Computed values

AlNb2Ta (P4/mmm), zirconium at the tantalum position (Zr_Ta), 1 in every 8 substituted by PBEsol → density of states within about 0.4 eV of the Fermi level 0.712 states/eV per atom